DFT results

Calculations on the reaction O-H* + Hf(NMe2)4 → O-Hf(NMe2)3* + HNMe2 (Hf(NMe2)4 = tetrakis(dimethylamido)hafnium) at a full inhibitor layer of butanoic acid (bound by nPrCOOH + OH* → C4H7O2* + H2O; 5.0 per nm²) on amorphous HfO2 with 6.7 OH per nm² (1.19 nm² cell) with ωB97M-V//r²SCAN+rVV10 (remark: not checked against measurements; from a constrained structure, not a true saddle; one patch of a glass that a learned potential made) yield a transition-state energy (relative to the separated reactants) of 4.71 eV, an activation barrier (from the adsorbed state) of 5.52 eV and a shift of the transition-state energy by the inhibitor (inhibited less uninhibited surface, each at its best site) of 6.84 eV.
With ωB97M-V//r²SCAN+rVV10, we obtain for the reaction [C6H5N]H* + Hf(NMe2)4 → [C6H5N]Hf(NMe2)3* + HNMe2 (Hf(NMe2)4 = tetrakis(dimethylamido)hafnium) at a full inhibitor layer of aniline (bound by aniline → C6H6N* + H*; 1.4 per nm²) on dried a-SiO2 substrate with strained Si exposed at the surface and free OH at 1.4 groups/nm² (A = 1.45 nm² per cell) (remark: not checked against measurements; a higher saddle may lie on the way; an unconfirmed saddle; one patch of a glass that a learned potential made; the slab has a lower form) a transition-state energy (relative to the separated reactants) of -0.57 eV and an activation barrier (from the adsorbed state) of 1.52 eV.